MgBeSe2 in I-42d by LDA -> ΔH_f -0.99 eV atom⁻¹
TiNi2Al3 in P4/mmm, tetragonal by r2SCAN -> ΔH_f -0.61 eV atom⁻¹
Y2CuAl3 in P3m1, trigonal by SG4 -> ΔH_f -0.44 eV atom⁻¹
RaTiO3 in Pm-3m, cubic by LDA -> ΔH_f -3.42 eV atom⁻¹
MgO2 in Cmcm, orthorhombic by LDA -> ΔH_f -1.84 eV atom⁻¹; vs expt.: MgO2 (Pa-3): formation enthalpy -622 kJ/mol (298 K)
Au3In in Pm-3m, cubic by r2SCAN -> ΔH_f -0.12 eV atom⁻¹
PbCdSe2 in P-4m2, tetragonal by SCAN (remark: doubtful: it includes the strain energy of another functional's geometry) -> ΔH_f -0.49 eV atom⁻¹
CsRb2TaTe4 in I-42m, tetragonal by r2SCAN+D3(BJ) -> ΔH_f -0.96 eV atom⁻¹
TiAlSb in P4/nmm, tetragonal by r2SCAN -> ΔH_f -0.31 eV atom⁻¹
Li4CaSb2 in R-3m, rhombohedral by GAM (remark: doubtful: it includes the strain energy of another functional's geometry) -> ΔH_f -0.37 eV atom⁻¹
CdHg3Se2Te2 in Cmm2 by PET-OMat-S (machine-learned potential) -> ΔH_f -0.26 eV atom⁻¹
AgGaSe2 in P-4m2, tetragonal by SevenNet-l3i5 (machine-learned potential) -> ΔH_f -0.43 eV atom⁻¹; vs expt.: AgGaSe2 (I-42d): formation enthalpy -239.4 kJ/mol (298 K, EMF)
In3PSb2 in P3m1 by PET-OMat-S (machine-learned potential) -> ΔH_f -0.11 eV atom⁻¹
CaSc2TiO6 in R-3, rhombohedral by BLYP -> ΔH_f -3.54 eV atom⁻¹
Pb2Si in P3m1, trigonal by HSE06 (remark: doubtful: it includes the strain energy of another functional's geometry) -> ΔH_f 0.42 eV atom⁻¹
AuAgIn4 in P4/mmm by optB86b-vdW (remark: doubtful: it includes the strain energy of another functional's geometry) -> ΔH_f -0.10 eV atom⁻¹
YMoB4 in P6/mmm, hexagonal by SCAN -> ΔH_f -0.52 eV atom⁻¹
CaPtGeSi2 in I4mm, tetragonal by optB88-vdW -> ΔH_f -0.59 eV atom⁻¹
PbCaS2 in R-3m, rhombohedral by LDA -> ΔH_f -1.46 eV atom⁻¹
LiTlS in P4/nmm, tetragonal by vdW-DF2 -> ΔH_f -1.02 eV atom⁻¹
Ca4Mg2BiAsSb2 in Pm, monoclinic by PET-MAD-S 1.6 (machine-learned potential) -> ΔH_f -1.04 eV atom⁻¹
half-Heusler ZrIrSb by r2SCAN -> ΔH_f -1.13 eV atom⁻¹
Nb2Ru3Sn2 in R3m, rhombohedral by PBEsol -> ΔH_f -0.32 eV atom⁻¹
TiVMo2O6 in R3, rhombohedral by r2SCAN (remark: doubtful) -> ΔH_f -2.33 eV atom⁻¹
Zr3O2S in P63/mmc by LDA (remark: doubtful: it includes the strain energy of another functional's geometry) -> ΔH_f -2.43 eV atom⁻¹
YPdAs in P6_3mc, hexagonal by r2SCAN -> ΔH_f -1.31 eV atom⁻¹
Sn6S5Se in P-3m1, trigonal by HSE06 -> ΔH_f -0.36 eV atom⁻¹
ZnTaN2 in I41/amd by r2SCAN+SOC (remark: doubtful: it includes the strain energy of another functional's geometry) -> ΔH_f -0.62 eV atom⁻¹
CGeSi in C2/m, monoclinic by SOGGA (remark: doubtful: it includes the strain energy of another functional's geometry) -> ΔH_f 0.35 eV atom⁻¹
MgCd4Te5 in I-4m2 by BEEF-vdW -> ΔH_f -0.54 eV atom⁻¹
SrAu6F8 in R-3, rhombohedral by PET-MAD-S 1.6 (machine-learned potential) -> ΔH_f -1.30 eV atom⁻¹
In4SnPb3 in C222 by MACE-MPA-0 (machine-learned potential) -> ΔH_f 0.01 eV atom⁻¹